compound  system  method  remark  result
indium gallium oxide (amorphous, 1 In per 2 Ga)  O atom (bonded to 1 In and 2 Ga; to 2 In and 1 Ga without the defect; 1.89 Å from the defect) at an O vacancy (charge 0; the missing O was bonded to 3 Ga; nearest metals Ga at 1.5 Å, Ga at 1.6 Å, Ga at 2.6 Å, In at 3.1 Å and Ga at 3.4 Å)  r2SCAN  such values missed their lab check; a learned potential made the glass  quadrupole coupling C_Q of ¹⁷O 5.44 MHz; field-gradient asymmetry η 0.62
In2O3 in the amorphous phase  O atom (bonded to 4 In; 3.05 Å from the defect) at interstitial H (charge -1; as H on metal; nearest metals In at 1.7 Å, In at 3.1 Å, In at 3.1 Å, In at 3.2 Å and In at 3.5 Å)  LAK on r2SCAN geometries  such values missed their lab check; a learned potential made the glass; usually not the lowest form at this charge; includes a lasting rearrangement of the glass  quadrupole coupling C_Q of ¹⁷O 2.31 MHz
indium zinc oxide (amorphous, 2 In per 1 Zn)  O atom (bonded to 2 In and 1 Zn; 2.77 Å from the defect) at interstitial H (charge -1; as H on metal; nearest metals Zn at 2.0 Å, In at 2.0 Å, Zn at 2.0 Å, Zn at 2.3 Å and Zn at 3.1 Å)  r2SCAN  such values missed their lab check; a learned potential made the glass; it may ionize in a larger cell; usually not the lowest form at this charge  quadrupole coupling C_Q of ¹⁷O 4.39 MHz; field-gradient asymmetry η 0.83
a-InGaZnO (In:Ga:Zn = 1:3:6)  O atom (bonded to 1 Ga and 2 Zn; 2.56 Å from the defect) at an O vacancy holding one H (charge -1; as H on metal; the missing O was bonded to 2 Ga and 1 Zn; nearest metals Ga at 1.7 Å, Zn at 1.9 Å, Ga at 2.5 Å, Zn at 3.2 Å and Ga at 3.3 Å)  LAK on r2SCAN geometries  such values missed their lab check; a learned potential made the glass; it may ionize in a larger cell; metals trap two of the electrons, and in HSE06 such forms are almost never as stable as charge +1; the sign means little, as η is near 1  quadrupole coupling C_Q of ¹⁷O -2.95 MHz
non-crystalline InGaZnO4 formed by cooling at 3 kelvin per picosecond  O atom (bonded to 2 Ga and 1 Zn; 3.51 Å from the defect) at interstitial H (charge -1; as H on metal; nearest metals In at 1.8 Å, Zn at 2.5 Å, Ga at 2.9 Å, In at 3.1 Å and Ga at 3.1 Å)  r2SCAN  such values missed their lab check; a learned potential made the glass; usually not the lowest form at this charge; includes a lasting rearrangement of the glass  quadrupole coupling C_Q of ¹⁷O 5.40 MHz; field-gradient asymmetry η 0.04
amorphous In-Ga-Zn oxide (In:Ga:Zn = 1:4:1)  O atom (bonded to 3 Ga; 1.99 Å from the defect) at interstitial H (charge +1; as a hydroxyl; nearest metals Ga at 2.4 Å, Ga at 2.4 Å, Ga at 2.8 Å, Zn at 3.0 Å and Ga at 3.1 Å)  HSE06 on r2SCAN geometries  such values missed their lab check; a learned potential made the glass  quadrupole coupling C_Q of ¹⁷O 3.72 MHz
a-InGaZnO (In:Ga:Zn = 3:2:1)  O atom (bonded to 2 In and 1 Zn at 1.92 to 2.12 Å), defect-free, quenched sample 3  LAK on r2SCAN geometries  such values missed their lab check; a learned potential made the glass  quadrupole coupling C_Q of ¹⁷O 3.16 MHz
indium gallium oxide (amorphous, 3 In per 1 Ga)  O atom (bonded to 3 In and 1 Ga; 3.12 Å from the defect) at an O vacancy holding two H (charge +2; as one H on metal and a hydroxyl; the missing O was bonded to 2 In and 2 Ga; nearest metals Ga at 1.8 Å, In at 2.4 Å, Ga at 2.4 Å, In at 2.4 Å and Ga at 3.4 Å)  LAK on r2SCAN geometries  such values missed their lab check; a learned potential made the glass  quadrupole coupling C_Q of ¹⁷O 2.60 MHz
a-InGaZnO (In:Ga:Zn = 3:1:2)  O atom (bonded to 3 In and 1 Zn; 3.95 Å from the defect) at interstitial H (charge +1; as a hydroxyl; nearest metals Zn at 2.4 Å, Zn at 2.5 Å, Zn at 2.7 Å, Zn at 2.8 Å and Ga at 3.1 Å)  HSE06 on r2SCAN geometries  such values missed their lab check; a learned potential made the glass  quadrupole coupling C_Q of ¹⁷O -1.82 MHz
a-InGaZnO (In:Ga:Zn = 1:2:1)  O atom (bonded to 2 In, 1 Ga and 1 Zn; 2.87 Å from the defect) at interstitial H (charge -1; as H on metal; nearest metals Ga at 1.6 Å, Zn at 2.1 Å, In at 2.8 Å, Zn at 3.0 Å and Zn at 3.2 Å)  LAK on r2SCAN geometries  such values missed their lab check; a learned potential made the glass; usually not the lowest form at this charge  quadrupole coupling C_Q of ¹⁷O 2.78 MHz
a-InGaZnO (In:Ga:Zn = 1:3:2)  O atom (bonded to 2 In and 2 Zn; 2.92 Å from the defect) at an O vacancy (charge +2; the missing O was bonded to 1 In, 2 Ga and 1 Zn; nearest metals In at 2.1 Å, Zn at 2.3 Å, Ga at 2.4 Å, Ga at 2.4 Å and In at 2.8 Å)  LAK on r2SCAN geometries  such values missed their lab check; a learned potential made the glass  quadrupole coupling C_Q of ¹⁷O -1.52 MHz
a-InGaZnO (In:Ga:Zn = 2:1:2)  O atom (bonded to 2 In and 2 Zn; 2.92 Å from the defect) at an O vacancy (charge +2; the missing O was bonded to 2 In, 1 Ga and 1 Zn; nearest metals Zn at 2.0 Å, Ga at 2.5 Å, In at 2.6 Å, In at 2.7 Å and Ga at 2.8 Å)  HSE06 on r2SCAN geometries  such values missed their lab check; a learned potential made the glass  quadrupole coupling C_Q of ¹⁷O -2.41 MHz
gallium zinc oxide (amorphous, 5 Ga per 1 Zn)  O atom (bonded to 3 Ga at 1.83 to 1.95 Å) (the highest in coupling of 3 such), defect-free, quenched sample 4  LAK on r2SCAN geometries  such values missed their lab check; a learned potential made the glass  quadrupole coupling C_Q of ¹⁷O 5.09 MHz
gallium zinc oxide (amorphous, 1 Ga per 1 Zn)  O atom (bonded to 1 Ga and 2 Zn; 1.47 Å from the defect) at interstitial H (charge -1; as a hydroxyl; nearest metals Ga at 2.3 Å, Zn at 2.4 Å, Zn at 2.6 Å, Zn at 2.7 Å and Zn at 2.9 Å)  HSE06 on r2SCAN geometries  such values missed their lab check; a learned potential made the glass; metals trap two of the electrons  quadrupole coupling C_Q of ¹⁷O -4.53 MHz
a-InGaZnO (In:Ga:Zn = 10:1:1)  O atom (bonded to 4 In at 2.11 to 2.35 Å), defect-free, quenched sample 7  LAK on r2SCAN geometries  such values missed their lab check; a learned potential made the glass; the sign means little, as η is near 1  quadrupole coupling C_Q of ¹⁷O 2.26 MHz
Ga2O3 in the amorphous phase  O atom (bonded to 3 Ga; 2.76 Å from the defect) at an O vacancy (charge +2; the missing O was bonded to 3 Ga; nearest metals Ga at 2.2 Å, Ga at 2.5 Å, Ga at 2.5 Å, Ga at 3.0 Å and Ga at 3.6 Å)  r2SCAN  such values missed their lab check; a learned potential made the glass; the sign means little, as η is near 1  quadrupole coupling C_Q of ¹⁷O -5.60 MHz; field-gradient asymmetry η 0.99
indium zinc oxide (amorphous, 5 In per 1 Zn)  O atom (bonded to 4 In at 2.14 to 2.30 Å), defect-free, quenched sample 6  r2SCAN with semicore states  such values missed their lab check; a learned potential made the glass  quadrupole coupling C_Q of ¹⁷O 1.35 MHz
a-InGaZnO (In:Ga:Zn = 1:1:2)  O atom (bonded to 1 In and 3 Zn at 1.96 to 2.22 Å), defect-free, quenched sample 7  LAK on r2SCAN geometries  such values missed their lab check; a learned potential made the glass  quadrupole coupling C_Q of ¹⁷O 2.35 MHz
gallium zinc oxide (amorphous, 2 Ga per 1 Zn)  O atom (bonded to 3 Ga; 2.94 Å from the defect) at an O vacancy holding one H (charge +1; as H on metal; the missing O was bonded to 3 Ga; nearest metals Ga at 1.6 Å, Ga at 2.2 Å, Ga at 2.7 Å, Zn at 3.2 Å and Ga at 3.5 Å)  r2SCAN  such values missed their lab check; a learned potential made the glass  quadrupole coupling C_Q of ¹⁷O 5.53 MHz; field-gradient asymmetry η 0.50
a-InGaZnO (In:Ga:Zn = 2:3:1)  O atom (bonded to 1 In, 2 Ga and 1 Zn; 3.50 Å from the defect) at an O vacancy holding one H (charge -1; as H on metal; the missing O was bonded to 2 In and 2 Ga; nearest metals In at 1.6 Å, In at 2.1 Å, Ga at 2.2 Å, Ga at 2.3 Å and Zn at 3.4 Å)  HSE06 on r2SCAN geometries  such values missed their lab check; a learned potential made the glass; metals trap two of the electrons, and in HSE06 such forms are almost never as stable as charge +1; the sign means little, as η is near 1  quadrupole coupling C_Q of ¹⁷O 2.18 MHz
gallium zinc oxide (amorphous, 1 Ga per 2 Zn)  O atom (bonded to 4 Zn; 3.34 Å from the defect) at an O vacancy holding one H (charge +1; as H on metal; the missing O was bonded to 4 Zn; nearest metals Zn at 1.7 Å, Zn at 2.0 Å, Zn at 2.2 Å, Zn at 2.7 Å and Zn at 3.2 Å)  r2SCAN  such values missed their lab check; a learned potential made the glass  quadrupole coupling C_Q of ¹⁷O -2.69 MHz; field-gradient asymmetry η 0.40
a-InGaZnO (In:Ga:Zn = 1:1:4)  O atom (bonded to 1 Ga and 3 Zn; 3.06 Å from the defect) at interstitial H (charge -1; as H on metal; nearest metals Zn at 1.6 Å, Zn at 1.8 Å, Zn at 2.7 Å, Zn at 3.0 Å and Ga at 3.1 Å)  LAK on r2SCAN geometries  such values missed their lab check; a learned potential made the glass; usually not the lowest form at this charge  quadrupole coupling C_Q of ¹⁷O 3.02 MHz
amorphous In-Ga oxide (In:Ga = 1:5)  O atom (bonded to 3 Ga; 2.85 Å from the defect) at an O vacancy (charge 0; the missing O was bonded to 3 Ga; nearest metals Ga at 1.4 Å, Ga at 1.7 Å, Ga at 2.1 Å, Ga at 3.1 Å and Ga at 3.6 Å)  r2SCAN  such values missed their lab check; a learned potential made the glass  quadrupole coupling C_Q of ¹⁷O 4.98 MHz; field-gradient asymmetry η 0.30
amorphous In-Zn oxide (In:Zn = 1:2)  O atom (bonded to 1 In and 3 Zn; 3.33 Å from the defect) at an O vacancy holding two H (charge +2; as one H on metal and a hydroxyl; the missing O was bonded to 2 In and 1 Zn; nearest metals Zn at 1.9 Å, In at 2.0 Å, In at 2.0 Å, In at 3.2 Å and Zn at 3.9 Å)  LAK on r2SCAN geometries  such values missed their lab check; a learned potential made the glass  quadrupole coupling C_Q of ¹⁷O 2.32 MHz